Computed values

Task: estimate the LAK on r2SCAN geometries result for an O atom (bonded to 2 In and 1 Zn at 1.92 to 2.11 Å) in amorphous InGaZnO4 (defect-free, quenched sample 1) (remark: such values missed their lab check; a learned potential made the glass).
Answer: C_Q(¹⁷O) 3.03 MHz

Q: What does HSE06 on r2SCAN geometries give for an O atom (bonded to 1 Ga and 2 Zn; 2.37 Å from the defect) at interstitial H (charge +1; as a hydroxyl; nearest metals Zn at 2.5 Å, Zn at 2.7 Å, Zn at 2.8 Å, In at 2.9 Å and Ga at 3.6 Å) in In-Ga-Zn oxide (amorphous, 4:2:3 metal atomic ratio) (remark: such values missed their lab check; a learned potential made the glass)?
A: The C_Q(¹⁷O) is 4.87 MHz.

Task: estimate the r2SCAN meta-GGA result for an O atom (bonded to 3 In and 1 Ga; 3.83 Å from the defect) at an O vacancy (charge 0; the missing O was bonded to 2 In and 2 Zn; nearest metals In at 1.4 Å, Zn at 2.2 Å, Zn at 2.6 Å, Zn at 2.6 Å and In at 2.7 Å) in In-Ga-Zn oxide (amorphous, 5:1:6 metal atomic ratio) (remark: such values missed their lab check; a learned potential made the glass; the sign means little, as η is near 1).
Answer: C_Q(¹⁷O) 1.74 MHz and EFG tensor asymmetry 0.96